Simulation summary

With r²SCAN, we obtain for V2WRu5 [Pbam] a mean V Bader volume of 9.2 Å³, a mean W Bader volume of 13.2 Å³ and a mean Ru Bader volume of 16.1 Å³.

With r2SCAN+U, we obtain for MnAlTeO₆ [#15] a saturation magnetisation μ_0M_s of 0.50 T.

Calculations on Hf₂PdPt₅ [#55] with r²SCAN yield a real part of the dielectric function at 633 nm of 25 and an imaginary permittivity ε″ at 633 nm of 40.

With r²SCAN, we obtain for RuPt₄ [#166] an atomic volume of 14.9 Å³/atom.

Calculations on LaFeNi₃Cu [#187] with r²SCAN yield a width of the hyperbolic region of 0.00 eV and a mean ε2 over 800–2500 nm (interband only, no Drude term) of 42.

Calculations on Y₈Ge₃CTe₄ [#166] with r2SCAN+rVV10 yield a (ρλ)_max (worst transport axis) of 220 ×10⁻¹⁶ Ω m².

Calculations on C10H14CdN4O4 [P-1] with r2SCAN+rVV10 yield an elastic tensor component C24 of -0.3 GPa, an elastic tensor component C25 of 2.0 GPa, an elastic tensor component C26 of 4.7 GPa, an elastic tensor component C34 of 3.1 GPa, an elastic tensor component C35 of -2.0 GPa and an elastic tensor component C36 of -1.7 GPa.

Calculations on C₁₂H₁₂Ho₂N₂O₁₆ [#2] with HSE (remark: 4f levels left out) yield a calculated band-gap energy of 4.87 eV.

With r²SCAN, we obtain for Ba₃Zn₁₁ [#71] an interband part of Im ε(ω) at a photon energy of 0.5 eV of 79, an interband part of Im ε(ω) at a photon energy of 0.75 eV of 65, an interband part of Im ε(ω) at a photon energy of 1 eV of 39, an interband part of Im ε(ω) at a photon energy of 1.25 eV of 30, an interband part of Im ε(ω) at a photon energy of 1.5 eV of 26 and an interband part of Im ε(ω) at a photon energy of 2 eV of 19.

Calculations on CeCoSi [P4/nmm] with r²SCAN yield a mean Bader charge on cerium atoms of 1.19 e, a mean Bader charge on cobalt atoms of -0.56 e and a mean Bader charge on silicon atoms of -0.63 e.

With r²SCAN, we obtain for BaZnGa [Cmce] a formation energy from the elements of -0.37 eV atom⁻¹.

Calculations on Ti₂AuGa₃ [#44] with r²SCAN yield an electronic density of states at the Fermi level N(E_F) of 0.31 per eV per atom.

With r²SCAN, we obtain for PrPdP [#194] a Pr 5d orbital occupancy per atom of 2.0, an occupied Pr 5d band centre relative to E_F of -3.15 eV, a Pd 4d orbital occupancy per atom of 9.3, an occupied Pd 4d band centre relative to E_F of -3.79 eV, a P 3p orbital occupancy per atom of 3.9 and an occupied P 3p band centre relative to E_F of -3.55 eV.

With r²SCAN, we obtain for Zr₁₀CrSb₄As [#97] a Sb 5p orbital occupancy per atom of 3.6, an occupied Sb 5p band centre relative to E_F of -3.67 eV, an As 4s orbital occupancy per atom of 1.5, an occupied As 4s band centre relative to E_F of -12.04 eV, an As 4p orbital occupancy per atom of 3.7 and an occupied As 4p band centre relative to E_F of -4.28 eV.

Calculations on Cr₂Se₃S [#156] with r2SCAN+rVV10 shifted to the HSE06 gap yield a n_∞ of 4.63, an optical dielectric constant of 21.5, a n(589 nm) of 4.10, a static electronic birefringence of 2.043, a birefringence value (Δn) at λ = 589 nm of 0.614 and a direct absorption onset at α = 1 μm⁻¹ of 0.56 eV.

With HSE, we obtain for C₈H₈Cl₂N₄Pd [#2] a calculated minimum direct energy gap of 3.67 eV and a bandgap calculated with spin–orbit coupling (SOC) of 3.61 eV.

Calculations on C₈H₄F₃N [#14] with r2SCAN+rVV10 shifted to the HSE06 gap yield a refractive index at 589 nm for light polarized almost perpendicular to the bc plane of 1.54, a refractive index along the b axis at 589 nm of 1.81 and a n (λ = 589 nm, E at 7° to c) of 1.92.

Calculations on Sr₂Pd₂Sb [#15] with r2SCAN+rVV10 yield a strontium 4d density of states at the Fermi energy per eV per strontium atom of 0.32, a palladium 4d density of states at the Fermi energy per eV per palladium atom of 0.24, an antimony 5s density of states at the Fermi energy per eV per antimony atom of 0.023 and an antimony 5p density of states at the Fermi energy per eV per antimony atom of 0.56.

With r²SCAN, we obtain for Ba2HoTaO6 [I4/m] an O 2p orbital occupancy per atom of 5.1 and a band center ε_2p − E_VBM of occupied O states of -1.65 eV.

With r2SCAN+rVV10, we obtain for Li₂B₂O₄(OH)₄ [#14] a principal EFG component V_zz at the Li site of -0.052 ×10²¹ V/m², a (V_xx − V_yy)/V_zz at the Li site of 0.27, a magnitude of C_Q(Li) of 0.050 MHz, a highest nuclear quadrupole resonance frequency of lithium of 0.025 MHz, a principal EFG component V_zz at the B site of -0.45 ×10²¹ V/m² and a (V_xx − V_yy)/V_zz at the B site of 0.42.

Calculations on Ba₂Sr₃CaS₆ [#12] with r2SCAN+rVV10 yield a hole effective mass at 13° from the normal to the ab plane of 0.92 m₀, a hole effective mass along b of 0.95 m₀ and an effective hole mass along a direction 13° from the a axis of 1.0 m₀.

With r²SCAN, we obtain for SrScHfPt₂ [#119] a Sc 3d orbital occupancy per atom of 1.9, an occupied Sc 3d band centre relative to E_F of -2.30 eV, a Hf 5d orbital occupancy per atom of 3.1, an occupied Hf 5d band centre relative to E_F of -2.39 eV, a Pt 5d orbital occupancy per atom of 9.0 and an occupied Pt 5d band centre relative to E_F of -3.97 eV.

Calculations on Pt₂ZnAl [#139] with r²SCAN yield a platinum 5d density of states at the Fermi energy per eV per platinum atom of 0.15, a zinc 3d density of states at the Fermi energy per eV per zinc atom of 0.007 and an aluminum 3p density of states at the Fermi energy per eV per aluminum atom of 0.26.

With r2SCAN+rVV10, we obtain for La₈AsSe₃S₄ [#166] a La 5d orbital occupancy per atom of 2.1, a La 4f orbital occupancy per atom of 0.2, an occupied La 4f band centre relative to E_F of -2.39 eV, an As 4s orbital occupancy per atom of 1.4, an occupied As 4s band centre relative to E_F of -10.64 eV and an As 4p orbital occupancy per atom of 3.7.